HSE gives BaMg2Cu2 intermetallic (space group I4/mmm) (uniaxially strained by +1.5% along [001]) an atomic volume of 25 A^3/atom. PBEsol+SOC gives V3Mn2Co intermetallic (space group P4/mmm) a total magnetic moment per atom of 0.3 μB per atom.